PBEsol + Boltzmann transport with a constant relaxation time run on LaRhZn (Pnma), r2SCAN structure, axes b < a < c (remark: the same calculation in r2SCAN missed its lab check on Hall coefficients for a constant mean free path; a component's sign depends on the scattering that is assumed; so anisotropic that a polycrystal's value can lie far from the mean) finished: weak-field ordinary Hall coefficient at 295 K with the magnetic field along the a axis = -6.65 ×10⁻¹⁰ m³/C, ordinary Hall coefficient for B ∥ b and ωcτ ≪ 1 at 295 K (RH < 0 for electrons) = -5.02 ×10⁻¹⁰ m³/C, low-field ordinary Hall coefficient RH at 295 K for B ∥ c = 0.643 ×10⁻¹⁰ m³/C, ordinary Hall coefficient R0 in the weak-field limit at 295 K, averaged over directions (negative for electron-like carriers) = -3.67 ×10⁻¹⁰ m³/C
PBEsol + Boltzmann transport with a constant relaxation time run on B19 AuCd, r2SCAN structure, axes b < a < c (remark: the same calculation in r2SCAN missed its lab check on Hall coefficients for a constant mean free path; the mean Hall coefficient's sign depends on the scattering that is assumed) finished: weak-field ordinary Hall coefficient at 295 K with the magnetic field along the a axis = 0.095 ×10⁻¹⁰ m³/C, ordinary Hall coefficient for B ∥ b and ωcτ ≪ 1 at 295 K (RH < 0 for electrons) = -0.246 ×10⁻¹⁰ m³/C, low-field ordinary Hall coefficient RH at 295 K for B ∥ c = 0.053 ×10⁻¹⁰ m³/C, ordinary Hall coefficient R0 in the weak-field limit at 295 K, averaged over directions (negative for electron-like carriers) = -0.033 ×10⁻¹⁰ m³/C